Computed values

NaAgF2 (space group R-3m)
functional: HSE06
calculated smallest valence-to-conduction band gap at the same k-point: 5.127 eV

Pb2CdSeTe2 (space group P3m1)
functional: HISS
calculated smallest valence-to-conduction band gap at the same k-point: 1.371 eV

S2Sr (space group C2/c), (0 1 0) face, film 11.2 angstroms in thickness
functional: PBEsol
calculated smallest valence-to-conduction band gap at the same k-point: 1.212 eV

Ba2SrSeO6 (space group Fm-3m), (110) surface, 5.9 Å film
functional: r²SCAN
calculated smallest valence-to-conduction band gap at the same k-point: 2.106 eV

Al4AsGaSb4 (space group Imm2)
functional: r²SCAN
calculated smallest valence-to-conduction band gap at the same k-point: 0.963 eV

CdO6TeTi (space group P312), (11-20) face, film 5.2 angstroms in thickness
functional: HSEsol
calculated smallest valence-to-conduction band gap at the same k-point: 3.630 eV

Cd2HgO3 (space group R-3m)
functional: HSE06
calculated smallest valence-to-conduction band gap at the same k-point: 1.484 eV

Ba2AuP (space group Fm-3m), (110) surface, 16.5 Å film
functional: HSE03
calculated smallest valence-to-conduction band gap at the same k-point: 0.979 eV

AlSbTe3 (space group P2_1/m), (0 1 0) face, film 6.1 angstroms in thickness
functional: HSE06
calculated smallest valence-to-conduction band gap at the same k-point: 1.492 eV

AuLiP2 (space group C2/m)
functional: HSEsol
calculated smallest valence-to-conduction band gap at the same k-point: 2.034 eV

AlGaInP3 (space group Cmc2_1), (1 1 0) face, film 3.9 angstroms in thickness
functional: HSE06
calculated smallest valence-to-conduction band gap at the same k-point: 3.159 eV

BaSn2O3 (space group Imma)
functional: MS-B86bl
calculated smallest valence-to-conduction band gap at the same k-point: 0.905 eV

ordered GeSe0.75Te0.25 (space group P2_1/m)
functional: HSE06
calculated smallest valence-to-conduction band gap at the same k-point: 1.173 eV
directionally averaged hole effective mass (harmonic mean): 0.432 m_0

GaTaO4 (space group Pna21), (010) surface, 4.6 Å film
functional: HSE06
calculated smallest valence-to-conduction band gap at the same k-point: 5.059 eV

ordered Ge0.5Si0.5O2 (space group P-42_1m), (0 0 1) face, film 16.8 angstroms in thickness
functional: revTPSS
calculated smallest valence-to-conduction band gap at the same k-point: 1.269 eV

Ga2O3 (space group Pbcn)
functional: GW (G₀W₀@r2SCAN)
calculated smallest valence-to-conduction band gap at the same k-point: 4.762 eV
observed: Ga2O3 (β, C2/m): smallest direct gap 4.9 eV (ARPES)

ordered ReSe0.5Te1.5 (space group P-1)
functional: HSE06+D3
calculated smallest valence-to-conduction band gap at the same k-point: 1.362 eV

stannite Cu2GeHgS4, (1 0 0) face, film 10.9 angstroms in thickness
functional: HSE12
calculated smallest valence-to-conduction band gap at the same k-point: 0.280 eV
observed: bulk Cu2GeHgS4 (high-temperature orthorhombic, Pmn21): band gap 1.6 eV

NaO (space group Immm)
functional: LDA
calculated smallest valence-to-conduction band gap at the same k-point: 2.129 eV

BiLaO3 (space group P2_1/c), (0 1 0) face, film 9.5 angstroms in thickness
functional: HISS+SOC
calculated smallest valence-to-conduction band gap at the same k-point: 3.882 eV

CaPtAs (space group Pmc21), (110) surface, 3.9 Å film
functional: HSE06
calculated smallest valence-to-conduction band gap at the same k-point: 1.100 eV

BaRuPtO6 (space group P312), (11-20) surface, 5.3 Å film
functional: HSE06
calculated smallest valence-to-conduction band gap at the same k-point: 1.905 eV
max. atomic spin moment m_s: 0.886 Bohr magnetons

WSeTe (space group Pmmn)
functional: HSE06
calculated smallest valence-to-conduction band gap at the same k-point: 1.328 eV

As2B4PSb (space group R3m), (11-20) face, film 6.8 angstroms in thickness
functional: HSE06
calculated smallest valence-to-conduction band gap at the same k-point: 1.446 eV